Calculated properties

Q: What does transition-state theory on rev-vdW-DF2//r2SCAN+rVV10 (no better than guessing on published processes) give for the initial uptake of MoCl5 after the inhibitor butylphosphonic acid (100 Pa; a full layer wherever it stays) on Mo(110) (bare) vs. AlN(0001) (top Al atoms: 75% NH2, 25% NH3) (precursor pressure of 10 Pa) (remark: this method missed its lab check on sticking probabilities; first steps on ideal surfaces, not a film's selectivity; this approach missed its lab check on selectivity)?
A: The lg of the substrate-to-substrate uptake rate ratio, Mo(110) divided by AlN, T = 250 °C is -37.4.